DFT results

According to r²SCAN+rVV10, Ba3Sr2CaS6 in C2/m has an electron effective mass of 0.44 m0.
According to r²SCAN+rVV10, Ba3Ga2Sb4 in C2/c has an electron effective mass of 0.53 m0.
According to r²SCAN+U+rVV10, alpha-Cl3Mo has an electron effective mass of 7.40 m0.
At the r2SCAN level, BrF4Na in I4/mcm shows an electron effective mass of 1.20 m0.
At the r²SCAN+rVV10 level, NaGeVS3 in P21/m shows an electron effective mass of 4.10 m0.
At the r2SCAN level, Sr2PuNbO6 (strontium plutonium niobium oxide) in C2/m shows an electron effective mass of 0.71 m0.
At the r2SCAN level, Li4SiO4 in Cmcm shows an electron effective mass of 0.64 m0.
According to r2SCAN, F6FrRbTe in P3 has an electron effective mass of 3.70 m0.
At the r²SCAN+rVV10 level, C8H11N5O3 in P-1 shows an electron effective mass of 3.50 m0.
At the r²SCAN+rVV10 level, RbK2InBr4 (rubidium potassium indium bromide) in P2/m shows an electron effective mass of 0.65 m0.
According to r²SCAN+rVV10, BCl4Cs in P4_2/nmc has an electron effective mass of 0.76 m0.
At the r²SCAN+U+rVV10 level, TlTiSn2Cl8 (thallium titanium tin chloride) in P-1 shows an electron effective mass of 10.00 m0.